[SCAN] LuTe in P63/mmc (remark: doubtful): mean density of states in a window of roughly ±0.2 eV centred on EF = 0.372 states/eV per atom
[r2SCAN] NiAs-type NbS in P63/mmc, +3% uniaxial strain along [1-100]: mean density of states in a window of roughly ±0.2 eV centred on EF = 0.643 states/eV per atom, mean carrier speed at the Fermi energy = 5.429 10⁵ m/s, energy difference ΔE with respect to the unstrained lattice = 7.201 meV per atom, σ_uniaxial (tensile > 0) = 4.942 GPa
[r2SCAN] monoclinic Al2In3P5 in #12, under biaxial strain of -2.4% in the (001) plane: mean density of states in a window of roughly ±0.2 eV centred on EF = 0.353 states/eV per atom, energy difference ΔE with respect to the unstrained lattice = 12.66 meV per atom, average in-plane stress (tensile positive) = -4.592 GPa
[r2SCAN] hexagonal Cu5W in #189, in the WNi5 lattice: mean density of states in a window of roughly ±0.2 eV centred on EF = 0.302 states/eV per atom
[HSEsol] Co3NiAl2 in Cm, -1.6% biaxial strain in the (100) plane: mean density of states in a window of roughly ±0.2 eV centred on EF = 0.283 states/eV per atom, spin polarisation near the Fermi level = -16.39 %, maximum local spin moment = 1.790 Bohr magnetons
[MS-B86bl] tetragonal RhRuZr4 in #123: mean density of states in a window of roughly ±0.2 eV centred on EF = 0.778 states/eV per atom
[HSE06] cubic GdInNi4 in #216 (remark: doubtful): mean density of states in a window of roughly ±0.2 eV centred on EF = 0.458 states/eV per atom, spin polarisation near the Fermi level = 9.51 %, maximum local spin moment = 7.123 Bohr magnetons
[PBEsol] La2Ni2In in P4/mbm, +3.6% biaxial strain in the (100) plane: mean density of states in a window of roughly ±0.2 eV centred on EF = 0.742 states/eV per atom, energy difference ΔE with respect to the unstrained lattice = 15.27 meV per atom, average in-plane stress (tensile positive) = 3.038 GPa
[optPBE-vdW] monoclinic MoNbSe6W in #8: mean density of states in a window of roughly ±0.2 eV centred on EF = 0.425 states/eV per atom
[LDA] MoSnS2Se2 in R3m, at 3 GPa: mean density of states in a window of roughly ±0.2 eV centred on EF = 0.233 states/eV per atom
[r2SCAN] LaNiO3 in R-3c, +3% biaxial strain in the (0001) plane, other dimensions held: mean density of states in a window of roughly ±0.2 eV centred on EF = 0.342 states/eV per atom, energy difference ΔE with respect to the unstrained lattice = 25.29 meV per atom, average in-plane stress (tensile positive) = 11.38 GPa
[HSEsol+SOC] trigonal Ag3Ba2NiSi2 in #156, pressure: 6 GPa: mean density of states in a window of roughly ±0.2 eV centred on EF = 0.305 states/eV per atom
[r2SCAN] trigonal Mo4Ta3W2 in #164 (remark: doubtful): mean density of states in a window of roughly ±0.2 eV centred on EF = 0.447 states/eV per atom
[vdW-DF-cx] monoclinic Nb4Ti in #12, [100] axis strained uniaxially by -1.6%: mean density of states in a window of roughly ±0.2 eV centred on EF = 1.514 states/eV per atom
[PBEsol+SOC] ZrP in P63/mmc, on the lattice of NpP: mean density of states in a window of roughly ±0.2 eV centred on EF = 0.563 states/eV per atom
[LDA] Nb4AlSn in I422: mean density of states in a window of roughly ±0.2 eV centred on EF = 0.876 states/eV per atom